Calculated properties

With r2SCAN, we obtain for tetragonal BaZnSbAs in P4/nmm a heat of formation of -0.84 eV/atom.